Crystal; Symmetry; Functional; Result
corundum-type Mg₄Ta₂O₉; P3̄c1; HSE06; "computed min. direct gap 6.03 eV; mass density 6.20 g cm⁻³; energy above the lowest-energy combination of other phases -28 meV/atom"
CdZnSn2As4; I-4; HSE06+D3; "computed min. direct gap 0.66 eV; computed energy gap including spin-orbit interaction 0.54 eV; mass density 5.76 g cm⁻³; energy above the lowest-energy combination of other phases 5 meV/atom"
rhombohedral LiYS₂; R3̄m; G0W0 with the Bethe-Salpeter equation (from r²SCAN); "G0W0-BSE energy of the first direct exciton 4.24 eV; computed exciton binding energy Eb accounted for in the optical band gap 0.42 eV"
tetragonal Na₂CaP₄O₁₂; P4/nbm; r2SCAN; enthalpy of formation -2.57 eV per atom